DFT results

## clean GaAs(110), N atom (in C6H14N; bonded to 2 C, and to Ga of the surface) of the adsorbed product of the step SiH3(NiPr2) → SiH3* + NiPr2*, coverage 0.74 per nm²
r2SCAN ΔSCF on r2SCAN+rVV10 geometries results
remark: its lab check passed, but had no case like this; the product may have lower forms
binding energy Eb of the nitrogen 1s level with respect to the vacuum level of the surface without adsorbates (calibrated to one measured line): 401.76 eV

## alpha-Al2O3 (space group R-3c, rhombohedral), Mg_Al-Zn_Al associate, charge +1, spin 3/2, about C1 symmetry, nucleus: Zn with 5 O at 1.90 to 2.07 Å, part of the defect, 5.62 Å from the atom with the most spin
HSE06 hybrid DFT results
remark: the isotropic part lacks core polarization
⁶⁷Zn Fermi contact parameter a: -35.1 MHz
⁶⁷Zn anisotropic hyperfine constant b (A∥ = a + 2b): -4.57 MHz

## gas-phase ligand exchange between MoOCl4 and In(CH3)3 to form MoO(CH3)Cl3 and In(CH3)2Cl
PW6B95-D3(BJ)//ωB97X-D3(BJ) results
remark: not checked against measurements
molar reaction enthalpy ΔrH at T = 298 K: -75.1 kJ/mol

## amorphous indium gallium zinc oxide with an atomic ratio of In:Ga:Zn = 1:1:4, O atom (neighbours Zn at 1.89 Å (which has 4 O), Zn at 1.94 Å (4 O), Zn at 1.95 Å (4 O)), defect-free, quenched sample 6
HSE06 ΔSCF on r2SCAN geometries results
remark: not checked against measurements; a learned potential made the glass
O 1s BE shift vs. mean O BE of the defect-free film: -0.64 eV